Within PBEsol, Ti3MoRu3Co (P4mm) (+2% biaxial strain in the (100) plane) is found to have a lattice parameter c of 12.48 Å, a density of 8.800 g/cm^3, an average nearest-neighbour interatomic distance of 2.620 Å, a shortest Ru–neighbor distance in the first coordination shell of 2.630 Å, a first-shell Ru bond distance (max.) of 3.302 Å and a relative change in the (100) interplanar spacing of -1.556 %. Within PBEsol, FePt2Ni (No. 123) (+0.5% uniaxial deformation along [100]) is found to have a lattice parameter c of 3.626 Å, a density of 15.87 g/cm^3, an average nearest-neighbour interatomic distance of 2.627 Å, a shortest Fe–neighbor distance in the first coordination shell of 2.627 Å, a first-shell Fe bond distance (max.) of 2.698 Å and an average Poisson strain of -0.181 %. As measured, unstrained FePt2Ni (ferronickelplatinum, P4/mmm) has a = 3.871, c = 3.635 Å and a density of 15.39 g/cm³. Mg2SnSiAs4 (No. 82) (biaxial ε∥ = -1%, (100) plane) was studied in HSE06, where its lattice parameter c equals 11.22 Å, its density equals 4.089 g/cm^3, its average nearest-neighbour interatomic distance equals 2.446 Å, its shortest Mg–neighbor distance in the first coordination shell equals 2.592 Å, its first-shell Mg bond distance (max.) equals 2.631 Å and its relative change in the (100) interplanar spacing equals 1.033 %. Cr3GaC2 (No. 194) (+0.5% uniaxial deformation along [11-20]) was studied in PBEsol, where its lattice parameter c equals 16.96 Å, its density equals 6.873 g/cm^3, its average nearest-neighbour interatomic distance equals 2.058 Å, its shortest C–neighbor distance in the first coordination shell equals 1.915 Å, its first-shell C bond distance (max.) equals 2.044 Å and its average Poisson strain equals -0.131 %.